- SrPtF in R-3m: r²SCAN+rVV10 (remark: doubtful: the gap is so narrow that the bands may be crossed or inverted) calculated smallest direct gap 0.846 eV
- CdHg3S4 in R3m, under 0.5 GPa: r²SCAN volume 25.7 Å³ per atom
- 10H-ZnS in P63mc, -2.4% biaxial strain in the (0001) plane: Stillinger-Weber (force field) energy relative to the unstrained cell 10.07 meV/atom, mean in-plane stress, positive in tension -4.049 GPa
- Ga2Sc3N5 in C2/m: HSE calculated smallest direct gap 2.447 eV
- LaNi2As2 in Fmmm: r²SCAN volume 17.3 Å³ per atom
- V3Mo2 in R-3m: HSE lowest optical phonon at the zone centre (negative if imaginary) 206.8 cm⁻¹
- SnSi5N8 in Pm: HSEsol+SOC calculated band gap 4.63 eV
- NbIrCuAl in F-43m, in the unit cell of NbCoCuAl: r²SCAN-L density of states within about 0.2 eV of the Fermi level 0.239 states/eV per atom, mean Fermi velocity 1.790 10⁵ m/s
- hcp Cd, under 1.5 GPa: GGA-PBEsol density of states within about 0.2 eV of the Fermi level 0.218 states/eV per atom, mean Fermi velocity 14.21 10⁵ m/s, Drude plasma energy (mean over directions) 8.086 eV, Drude plasma energy (in the basal plane) 7.768 eV, Drude plasma energy (along c) 8.686 eV, resistivity times mean free path, ρλ (mean over directions) 11.91 10⁻¹⁶ Ω m²
- ZrTaW8 in P-1: HSE density of states within about 0.2 eV of the Fermi level 0.366 states/eV per atom
- ZnTe in P6_422: GGA-PBEsol lowest optical phonon at the zone centre (negative if imaginary) 53.25 cm⁻¹
- Mg2OS in Pmmn, +0.8% equibiaxial strain in (001): DD-PBE0 calculated smallest direct gap 4.869 eV